Computed values

Ge(OH)<sub>2</sub>F-OSiH<sub>3</sub> + H2O (aqueous Ge–O cleavage, SiGe oxide cluster model) (associative reaction in pure water with 3 more waters included explicitly) was studied in ωB97M-V/C-PCM//B3LYP-D4 (remark: this method missed its lab check; in ωB97M-V/SMD it lies below a neighboring minimum, so is no barrier from that side), where its ΔG(separated reactants → TS2) at 25 °C (H transfer) equals 4.8 kJ mol⁻¹ and its Gibbs free energy of TS3 (H transfer) relative to the separated reactants at 25 °C equals 14.8 kJ mol⁻¹.
Within r2SCAN, a Zn atom (bonded to 4 O at 1.89 to 2.02 Å) in amorphous indium gallium zinc oxide with an atomic ratio of In:Ga:Zn = 3:2:1 (defect-free, melt-quenched sample 2) (remark: such values missed their lab check; a learned potential made the glass; the sign means little, as η is near 1) is found to have a ⁶⁷Zn NQCC (C_Q) of 17.8 MHz and an electric field gradient asymmetry parameter of 0.90.
Within transition-state theory on rev-vdW-DF2//r²SCAN+rVV10, the reaction Ge2H6(g) → Ge2H5* + H* (dissociative adsorption) at neighbouring atoms of two dimers in one row (bare Ge and bare Ge) on clean (001) surface of germanium with 2×1 periodicity (periodic surface cell, 2.56 nm²) (remark: r2SCAN+rVV10 missed its lab check on barriers) is found to have a log10 of the gas-surface reaction rate in s⁻¹ per free site at a reactant gas pressure of 1 Torr and 300 °C of 0.9, a log10 of the gas-surface reaction rate in s⁻¹ per free site at a reactant gas pressure of 1 Torr and 400 °C of 0.9, a log10 of the gas-surface reaction rate in s⁻¹ per free site at a reactant gas pressure of 1 Torr and 500 °C of 0.9, a log10[k(300 °C)/s⁻¹], starting from the adsorbed state of 7.8, a log10[k(400 °C)/s⁻¹], starting from the adsorbed state of 8.3 and a log10[k(500 °C)/s⁻¹], starting from the adsorbed state of 8.7.
The reaction Ru(dmbd)(CO)3 → Ru(CO)3* + dmbd* (Ru(dmbd)(CO)3 = tricarbonyl(2,3-dimethylbutadiene)ruthenium) at a full inhibitor layer of butanethiol (bound by BuSH → C4H9S* + ½ H2; 5.6 per nm²) on bare TiN(100) (1.78 nm² cell, gas at 10 Pa) was studied in transition-state theory on optB88-vdW//r²SCAN+rVV10 (remark: not checked against measurements; from a constrained structure, not a true saddle; its electronic state is in doubt; the inhibitors move aside, over an unknown barrier; the reference layer relaxed to a lower form; with estimated vibrations), where its log10 of the surface reaction rate constant relative to the adsorbed state, k in s⁻¹, T = 250 °C equals -50.9.
An In atom (bonded to 6 O at 2.09 to 2.50 Å) in amorphous indium gallium zinc oxide with an atomic ratio of In:Ga:Zn = 3:1:1 (defect-free, melt-quenched sample 4) was studied in HSE06 on r²SCAN geometries (remark: such values missed their lab check, which had only other elements; a learned potential made the glass; the sign means little, as η is near 1), where its indium-115 quadrupolar coupling C_Q equals 197 MHz.
the gas-phase reaction Ir(CH2CHCH2)(CO)3 + HI → IrI(CO)3 + CH3CHCH2 was studied in transition-state theory with Eckart tunneling on r²SCAN-D4//ωB97X-D3(BJ) (remark: the same calculation in ωB97M-V missed its lab check on rates; part of the path wasn't followed, so the barrier may be higher), where its log10(k<sub>∞</sub>/cm³ molecule⁻¹ s⁻¹) at 100 °C equals -15.1, its log10(k<sub>∞</sub>/cm³ molecule⁻¹ s⁻¹) at 200 °C equals -14.7, its log10(k<sub>∞</sub>/cm³ molecule⁻¹ s⁻¹) at 300 °C equals -14.5 and its log10(k<sub>∞</sub>/cm³ molecule⁻¹ s⁻¹) at 400 °C equals -14.3.
A Zn atom (bonded to 3 O at 1.86 to 2.05 Å; 2.5 Å from the defect's centre; 1.9 Å into the amorphous In3GaZn2O8 from the interface) at an O vacancy with added F (charge +1; 2.6 Å into the amorphous In3GaZn2O8 from the interface) in a stack of Al<sub>2</sub>O<sub>3</sub> on In<sub>3</sub>GaZn<sub>2</sub>O<sub>8</sub> (both amorphous) was studied in r²SCAN ΔSCF on HSE06 geometries (remark: atoms' shifts narrowly missed their lab check; one small model of the interface), where its zinc 2p binding energy minus its average over the interior of the amorphous In<sub>3</sub>GaZn<sub>2</sub>O<sub>8</sub> lacking the defect equals 0.78 eV.
[Fe(C<sub>6</sub>H<sub>4</sub>O<sub>2</sub>)(H<sub>2</sub>O)<sub>4</sub>]+ (solvent: water) (octahedral, sextet, ligand bound by 2 phenolic O; ligand, in any protonation state: catecholate) was studied in B3LYP-D4/C-PCM with no outer waters (remark: a ligand is largely a radical, so the oxidation state is only formal), where its O–H bond length for the most positively charged H equals 0.971 Å, its ZPE equals 481.6 kJ mol⁻¹ and its coordination number of the Fe center equals 6.
the intermediate in the aqueous oxidation of the Ge-H bond of Ge(OH)3-H by H2O2 (3 further explicit waters, etchant at 1 mol/L, multistep oxidation; at this point: adduct) was studied in B3LYP-D4/C-PCM, where its r(Ge–H_leaving) equals 1.540 Å.
Within harmonic transition-state theory on r²SCAN+rVV10//rev-vdW-DF2, the reaction CHCHCH* → C2H2* + CH* on Si-terminated tetragonal MoSi2(112) (remark: the same calculation in rev-vdW-DF2 missed its lab check on barriers; the surface itself rearranges) is found to have a log10 of the rate constant of the forward reaction in s⁻¹ at 200 °C of 1.0, a log10 of the rate constant of the forward reaction in s⁻¹ at 300 °C of 3.1, a log10 of the rate constant of the forward reaction in s⁻¹ at 400 °C of 4.5 and a log10 of the site-normalized backward rate constant in s⁻¹ at unit coverages, 300 °C of 0.1.
Within PBEsol, the coincidence interface of Cu(111) with Ti(0001) (matched at 4:3 surface cells, rotated by 30°, Ti strained by -0.6% and -0.6%) (remark: the same calculation in r2SCAN missed its lab check; an idealized interface; its electronic or magnetic state is unsure) is found to have a W<sub>ad</sub> of 3.64 J/m^2.
Within HSE06//r²SCAN+rVV10, a rearranged fluorine-terminated β-Ga<sub>2</sub>O<sub>3</sub>(010) slab (terminal and bridging F) after HF adsorption at 4.4 molecules nm⁻² (1.37 nm^2 surface supercell) (remark: a rebuilt layer, which a real surface needn't reach) is found to have a VBM of the upper half of the slab vs. vacuum of -9.13 eV and a LUMO level of the upper half of the slab relative to vacuum of -4.49 eV.
The reaction B-O + NH3 → B-NH2 + H-O of one molecule with one B-O bond in BPSG (Si<sub>28</sub>B<sub>6</sub>P<sub>4</sub>O<sub>75</sub> model, Si:B:P = 14:3:2) (local environment of one typical 1.35 Å bond: 3 O around the attacked B, 1 B and 1 Si around the departing O, with a 149° bond angle at the latter) was studied in PBE0-D3(BJ) on r²SCAN+rVV10 geometries (remark: the same calculation in r2SCAN+rVV10 missed its lab check on reaction energies; the glass is a bond-switching model), where its energy of reaction from the separated gas molecule and glass, negative when energetically favored equals 0.17 eV.
CH<sub>2</sub>C(O)CHC(CH)O(ads) → CH<sub>2</sub>C(O)CHC(C)O(ads) + H(ads) on the Ru(10-11) surface was studied in r²SCAN+rVV10//rev-vdW-DF2 (remark: the same calculation in rev-vdW-DF2 missed its lab check), where its E<sub>TS</sub> − E<sub>IS</sub>, with the adsorbed reactant as initial state equals 0.46 eV.
Within r2SCAN, CsCl-type RuAl(110) on both sides of 7 atomic planes of Ti-terminated rock-salt TiN(111) (written from the bottom layer up, lattice-matched with 6:10:6 surface cells, strains up to 1.6%, close-packed rows misoriented by 19° at the lower interface and 19° at the upper) (remark: an idealized interface) is found to have an interlayer separation d (lower RuAl/TiN) of 2.31 Å, a min. Al-N interatomic distance, RuAl/TiN (bottom interface) of 3.62 Å, a min. Al-Ti interatomic distance, RuAl/TiN (bottom interface) of 2.63 Å, a min. Ru-N interatomic distance, RuAl/TiN (bottom interface) of 3.41 Å and a min. Ru-Ti interatomic distance, RuAl/TiN (bottom interface) of 2.33 Å.
the reaction Mo(CH3C(CH2)(CH3)N)((CH3)3CN)(N(CH3)2)2* → Mo((CH3)3CN)(N(CH3)2)2* + CH3C(CH2)(CH3)N* on Mo(321) was studied in rev-vdW-DF2 (remark: this method puts whole depositions too far uphill), where its reaction energy E<sub>rxn</sub>, non-interacting separate adsorbates equals -1.59 eV.